Computed values

* W3MoS6Te2 [Pm], +0.75% biaxial strain in the (001) plane: PBE+D3(BJ) hole mass (harmonic mean over directions) 0.788 m_e, energy relative to the unstrained cell 1.502 meV/atom, mean in-plane stress, positive in tension 1.762 GPa
* YAlO3 [C2/m]: WC (remark: doubtful) hole mass (harmonic mean over directions) 1.349 m_e
* NbBiSr2O6 [I4/m], at a pressure of 5 GPa: DFT-PBEsol hole mass (harmonic mean over directions) 0.416 m_e
* Na2LiS3 [Amm2], +2% biaxial strain in the (001) plane, other dimensions held: DFT-r2SCAN hole mass (harmonic mean over directions) 0.915 m_e
* CaV2O6 [C2/m]: DFT-PBE (remark: doubtful) hole mass (harmonic mean over directions) 6.299 m_e
* AlGaP2 [Cm]: DFT (LDA) hole mass (harmonic mean over directions) 0.332 m_e
* Mg2Cd3Sn3O8 [C2]: DFT (LDA) hole mass (harmonic mean over directions) 0.840 m_e
* Cd5SSe4 [R3m], biaxial ε∥ = +1%, (001) plane: DFT-PBE hole mass (harmonic mean over directions) 0.181 m_e
* Zn2CdMg3Se6 [P3m1]: MS2 hole mass (harmonic mean over directions) 0.506 m_e
* MgGeNP [P3m1]: PBE+SOC hole mass (harmonic mean over directions) 0.400 m_e
* Ti2BaCaO6 [P4mm]: DFT-r2SCAN hole mass (harmonic mean over directions) 1.411 m_e
* SnMgO2 [P4mm]: DFT (LDA) (remark: doubtful) hole mass (harmonic mean over directions) 1.662 m_e
* Ga5BP6 [Cm]: revPBE hole mass (harmonic mean over directions) 0.256 m_e
* B1 rubidium fluoride, biaxial ε∥ = -2%, (110) plane: PBE+D4 (remark: doubtful) hole mass (harmonic mean over directions) 2.904 m_e
* Ga2PAs [Cmm2], uniaxially strained by -1% along [100]: DFT-PBEsol hole mass (harmonic mean over directions) 0.148 m_e, energy relative to the unstrained cell 0.924 meV/atom, uniaxial stress, positive in tension -1.284 GPa
* ScB6N7 [Fmm2]: r2SCAN+rVV10 hole mass (harmonic mean over directions) 1.037 m_e
* In2SeS [P-6m2]: PBE+D3(BJ) hole mass (harmonic mean over directions) 0.167 m_e, shear modulus (Hill average) 16.10 GPa, Young's modulus (Hill average) 40.64 GPa, elastic constant C11 69.33 GPa, elastic constant C12 24.20 GPa
* Al2GaInS6 [Cm]: DFT-r2SCAN (remark: doubtful) hole mass (harmonic mean over directions) 1.022 m_e
* GaSe (gallium selenide), isolated sheet: optB88-vdW hole mass (harmonic mean over directions) 2.270 m_e
* AlScGaInS6 [Cm]: DFT-PBE (remark: doubtful) hole mass (harmonic mean over directions) 1.157 m_e
* SnHfO4 [P21/m]: DFT-PBE (remark: doubtful) hole mass (harmonic mean over directions) 2.251 m_e
* CuC5N3H4S [P21], -1% biaxial strain in the (001) plane: r2SCAN+D3(BJ) (remark: doubtful) hole mass (harmonic mean over directions) 1.471 m_e
* Zn2Cd3MgS6 [P3m1], biaxial ε∥ = -1%, (0001) plane: DFT-PBE hole mass (harmonic mean over directions) 0.442 m_e, energy relative to the unstrained cell 1.737 meV/atom, mean in-plane stress, positive in tension -1.032 GPa
* Ge3Si3N8 [P-6], biaxial ε∥ = +2%, (0001) plane: DFT-PBEsol (remark: doubtful) hole mass (harmonic mean over directions) 2.226 m_e, energy relative to the unstrained cell 12.80 meV/atom
* WSnO5 [Cc], uniaxially strained by -1% along [010]: DFT-PBEsol (remark: doubtful) hole mass (harmonic mean over directions) 5.787 m_e
* AlIn2ScO6 [R3]: DFT-PBEsol (remark: doubtful) hole mass (harmonic mean over directions) 2.193 m_e
* SnGeSi2O8 [C2], biaxial ε∥ = +3.6%, (001) plane: DFT-PBEsol hole mass (harmonic mean over directions) 3.528 m_e, energy relative to the unstrained cell 3.116 meV/atom, mean in-plane stress, positive in tension 1.190 GPa
* GeZrN2 [R-3m]: optB88-vdW (remark: doubtful: the gap is so narrow that the bands may be inverted) hole mass (harmonic mean over directions) 0.269 m_e
* MoCrLi12N8 [P-4m2]: DFT-PBEsol hole mass (harmonic mean over directions) 1.353 m_e
* AlY2InN4 [P3m1]: DFT-PBEsol (remark: doubtful) hole mass (harmonic mean over directions) 0.439 m_e
* HfSiO4 (hafnium silicate) [P2], uniaxially strained by -2.25% along [010]: DFT-r2SCAN (remark: doubtful) hole mass (harmonic mean over directions) 3.303 m_e
* Cs3SbAsCl9 [P3m1]: DFT-PBE hole mass (harmonic mean over directions) 1.230 m_e